DD-PBE0 predicts that a +2 charged peroxide defect (self-trapped holes) in amorphous InGaZnO$_{4}$ (on atoms within a few Å of an O site at the top of the valence band, originally bonded to Zn at 1.97 Å, Ga at 1.99 Å, In at 2.13 Å, Zn at 2.16 Å) (remark: a learned potential made the glass; not checked against measurements, and a related check on crystals missed; a single hole may be bound too weakly; one site in one model) has an effective correlation energy U of -1.26 eV.

TASK gives a polar-face SiO$_{2}$/4H-SiC structure with one C atom near the interface replaced by Si (0.4 Å into the 4H-SiC from interface 2, the C face, (000-1), of 4H-SiC against SiO2, at a site bonded to 4 Si) (remark: one site in one model; the same calculation in HSE06 missed its lab check) an effective correlation energy U (charge 0) of 4.50 eV.